Q: What does r2SCAN meta-GGA give for Zn_Ga in zinc-blende gallium(III) phosphide?
A: The Bader charge on Zn for defect charge state q = -1 is 0.65 e.

Task: estimate the r2SCAN+rVV10 result for a top Zn atom (originally bonded to 4 F and 1 O) carrying 1 NMe2 (the surface has 1 F fewer) on fluorinated wurtzite ZnO(10-10), with 11.9 F per nm² (1.34 nm² cell) (remark: the surface is metastable, as it has a lower form).
Answer: Bader charge on Zn 1.28 e, total ligand charge from Bader analysis -0.41 e, Zn atom outward displacement -0.16 Å, shortest Zn–surface bond length 1.89 Å and remaining surface coordination of the Zn atom, ligands excluded 3

Task: estimate the r2SCAN+rVV10 result for a top Zn atom (originally bonded to 5 F) carrying 2 py (py = pyridine) on ZnF2 (110) (lateral cell area of 1.65 nm²) (remark: a state may be metastable).
Answer: Bader charge on Zn 1.45 e, total ligand charge from Bader analysis 0.26 e, Zn atom outward displacement 1.01 Å, shortest Zn–surface bond length 2.14 Å and remaining surface coordination of the Zn atom, ligands excluded 4

Task: estimate the r2SCAN meta-GGA result for Zn_i in monoclinic ordered In0.125Al0.875N (space group Cm, no. 8) (alloy with an ordered atomic arrangement) (remark: this charge state isn't settled).
Answer: Bader charge on Zn for defect charge state q = +2 0.96 e and Bader charge on Zn for defect charge state q = 0 -0.17 e

Q: What does r2SCAN meta-GGA give for interstitial Zn in CuAu-ordered GaAlAs2 (space group P-4m2) (an ordered alloy)?
A: The Bader charge on Zn for defect charge state q = +2 is 0.62 e, the Bader charge on Zn for defect charge state q = +1 is 0.36 e and the Bader charge on Zn for defect charge state q = 0 is -0.08 e.

Task: estimate the r2SCAN meta-GGA result for Zn_i in ferroelectric lithium metatantalate (remark: the guest may have taken a host atom's site).
Answer: Bader charge on Zn for defect charge state q = +2 1.38 e

Task: estimate the r2SCAN meta-GGA result for Zn_i in ferroelectric LN (space group R3c, no. 161) (remark: the guest may have taken a host atom's site).
Answer: Bader charge on Zn for defect charge state q = +2 1.39 e

Task: estimate the r2SCAN meta-GGA result for Zn_Al in monoclinic YAl3N4 (space group Cm, no. 8) (ordered alloy, Wyckoff position 2a, coordinated by 4 N at an average distance of 1.96 Å) (remark: this charge state isn't settled).
Answer: Bader charge on Zn for defect charge state q = +3 1.02 e, Bader charge on Zn for defect charge state q = 0 1.03 e and Bader charge on Zn for defect charge state q = -1 1.02 e

Task: estimate the r2SCAN+rVV10 result for a neutral Zn atom on Al's site in adsorbate-free AlAs(110) (1.36 nm² slab cell).
Answer: Bader charge of the Zn atom (in the top atomic layer) 0.54 e, Bader charge of the Zn atom (in the second atomic layer) 0.58 e, Bader charge of the Zn atom (in the third atomic layer) 0.58 e, Bader charge of the Zn atom (in the fourth atomic layer) 0.59 e and Bader charge of the Zn atom (in the sixth atomic layer) 0.59 e